r²SCAN+rVV10 run on Al0.75Sc0.25N in the flat-layer P6_3/mmc-type hexagonal structure (planarity imposed), 8.33% of cation sites occupied by Ga, epitaxially strained to the (0001) plane of the wurtzite phase at -2% biaxial strain, single Al32Sc12Ga4N48 SQS finished: average effective coordination number of N = 3.1, average bond length of N = 1.828 Å
r²SCAN+rVV10 run on zinc and zirconium co-doped zinc blende GaN, 16.7 at.% Zn and 16.7 at.% Zr on the cation sublattice, stress-free, Ga32Zn8Zr8N48 SQS supercell, one configuration finished: average effective coordination number of N = 3.9, average bond length of N = 1.982 Å
r²SCAN+rVV10 run on Ca and Zr co-doped wurtzite AlN (8.33% and 8.33% of cation sites, respectively), (0001) epitaxial film, +2% biaxial strain, alloy modeled by one Al40Ca4Zr4N48 SQS finished: average effective coordination number of N = 3.7, average bond length of N = 1.935 Å
r²SCAN+rVV10 run on NaCl-type GaN with 8.33% Mg and 8.33% Zr substitution on the cation sublattice, stress-free, Ga40Mg4Zr4N48 SQS supercell, one configuration finished: average effective coordination number of N = 5.9, average bond length of N = 2.126 Å
r²SCAN+rVV10 run on Zn and W co-doped wurtzite GaN (25% and 8.33% of cation sites, respectively), stress-free, Ga32Zn12W4N48 SQS supercell, one configuration finished: average effective coordination number of N = 3.8, average bond length of N = 1.951 Å
r²SCAN+rVV10 run on Mg and Hf co-doped wurtzite GaN (8.33% and 8.33% of cation sites, respectively), stress-free, Ga40Mg4Hf4N48 SQS supercell, one configuration finished: average effective coordination number of N = 3.9, average bond length of N = 1.964 Å
r²SCAN+rVV10 run on NaCl-type GaN with 16.7% Zn and 8.33% Nb substitution on the cation sublattice, stress-free, Ga36Zn8Nb4N48 SQS supercell, one configuration finished: average effective coordination number of N = 5.7, average bond length of N = 2.116 Å
r²SCAN+rVV10 run on planar-constrained hexagonal h-AlN with 12.5% of the cations replaced by B and 12.5% by Y, stress-free, Al36B6Y6N48 SQS supercell, one configuration finished: average effective coordination number of N = 3.2, average bond length of N = 1.820 Å
r²SCAN+rVV10 run on rock-salt Al0.83Sc0.17N doped with 16.7 at.% Gd (cation basis), stress-free, Al32Sc8Gd8N48 SQS supercell, one configuration finished: average effective coordination number of N = 5.1, average bond length of N = 2.104 Å
r²SCAN+rVV10 run on rock salt Al0.67Sc0.33N with Ge on 12.5% of the cation sites and compensating vacancies on 4.17% of the cation sites, stress-free, one quasi-random Al24Sc16Ge6N48 cell finished: average effective coordination number of N = 5.5, average bond length of N = 2.089 Å
r²SCAN+rVV10 run on Al0.67Sc0.33N in the flat-layer P6_3/mmc-type hexagonal structure (planarity imposed), 8.33% of cation sites occupied by B, epitaxially strained to the (0001) plane of the wurtzite phase at +1% biaxial strain, single Al28Sc16B4N48 SQS finished: average effective coordination number of N = 3.2, average bond length of N = 1.840 Å
r²SCAN+rVV10 run on wurtzite-structure Al0.75Sc0.25N with 6.25% cation-site occupancy by hafnium and 2.08% charge-compensating metal-site vacancies, stress-free, Al32Sc12Hf3N48 SQS supercell, one configuration finished: average effective coordination number of N = 3.7, average bond length of N = 1.942 Å
r²SCAN+rVV10 run on zinc blende AlN with Ca on 16.7% of the cation sites and Si on 16.7% of the cation sites, stress-free, one quasi-random Al32Ca8Si8N48 cell finished: average effective coordination number of N = 3.4, average bond length of N = 1.875 Å